According to DFT-PBEsol, the Σ17 (530)[001] symmetric tilt grain boundary in CsCl-type NiAl (remark: not checked against measurements) has a work of separation of 3.20 J/m^2.

According to DFT-r2SCAN, the bcc W(110)/Si/bcc W(110) junction with 7 Si atoms per nm² (bottom-to-top order, close-packed directions parallel) (remark: this method missed its lab check; an idealized interface; the parted faces rebuild; a lower structure may exist) has a W_sep,min of 5.34 J/m^2.

According to DFT-PBEsol, the (30-31) twin boundary in WC-type WC (remark: not checked against measurements) has a work of separation of 4.92 J/m^2.

At the RPBE level, the Σ29 (730)[001] symmetric tilt grain boundary in bcc Fe (remark: not checked against measurements) shows a work of separation of 2.90 J/m^2.

According to DFT-r2SCAN, the (211) twin boundary in β-Sn (remark: not checked against measurements; r2SCAN puts another bulk phase lower; a lower structure may exist; the work of separation may be too high; the cut leaves faces that lie above the crystal's plain ones; may depend on the cell's size) has a work of separation of 0.94 J/m^2.

At the DFT-PBEsol level, the Si-terminated fluorite CoSi2(111) / 27.8 O atoms per nm² / Si-terminated fluorite CoSi2(111) junction (listed from the bottom up, close-packed rows parallel, the two leads aligned) (remark: the same calculation in r2SCAN missed its lab check; an idealized interface; the parted faces rebuild; a lower structure may exist) shows a W_sep,min of 1.06 J/m^2.

According to DFT-r2SCAN, the (50-51) twin boundary in WC-type MoP (remark: not checked against measurements; a lower structure may exist; may depend on the cell's size) has a work of separation of 3.15 J/m^2.

According to DFT-PBEsol, the (102) twin boundary in MnP-type NiSi (remark: not checked against measurements) has a work of separation of 3.69 J/m^2.